SrMg2SnH8 in P-3m1; LDA; volume 15.3 Å³/atom